Calculated properties

| Crystal | Space group | Case | Functional | Result |
|---|---|---|---|---|
| Mg5OSe4 | I-4m2 | - | MACE-MPA-0+D3(BJ) (machine-learned potential) | formation energy -1.5 eV per atom |
| TiVB4 | P6/mmm, hexagonal | 2:2 superlattice | DFT-HSE06 | calculated band gap Eg 0.0 eV |
| HfTi2Au2NiAl3 | Amm2, orthorhombic | - | DFT-HSE06 | formation energy -0.6 eV per atom |
| Ba2SrMg | P4/mmm, tetragonal | at the lattice parameters of Ba2SrZn | r2SCAN+D3(BJ) | calculated band gap Eg 0.0 eV |